Calculated properties

compound, symmetry, system, theory, remark, result
WSiC2, No. 160, -, optB88-vdW, -, density of states within about 0.4 eV of the Fermi level 0.364 states/eV per atom
VTaCSe2, P3m1, "sheet, 1 layer", r2SCAN+D3(BJ), doubtful, work function 4.9 eV